Calculations on the Fe-Ga pair (Fe$_{i}$–Ga$_{Si}$) in elemental silicon (charge 0, spin 3/2, about C3v symmetry, nucleus: Si with 3 Si at 2.35 to 2.39 Å, 1 Ga at 2.44 Å and 1 Fe at 2.69 Å, 2.69 Å from the atom with the most spin, mean of 3 alike) with HSE06 hybrid DFT (remark: the isotropic part lacks core polarization) yield a ²⁹Si A-tensor principal component of least magnitude of -7.46 MHz, an intermediate-magnitude principal value of the ²⁹Si hyperfine tensor of -8.24 MHz and a largest-magnitude principal value of the ²⁹Si hyperfine tensor of -11.0 MHz.